First-principles data

According to r2SCAN+rVV10 on r2SCAN geometries, an interstitial Au solute atom in hydrogen-containing amorphous silicon nitride (SiN:H, 20% H) (q = +1 e, averaged over the simulation cells) (remark: not checked against measurements; the glass is a bond-switching model; the guest binds to a flaw of the glass in some cells) has an energy barrier to migrate 10 Å from the most stable site of 2.26 eV.

According to PBEsol on r2SCAN geometries, an excess Mn atom in non-crystalline HfSiO4 (q = +2 e, averaged over the simulation cells) (remark: not checked against measurements; a learned potential made the glass) has an energy barrier to migrate 10 Å from the most stable site of 1.55 eV.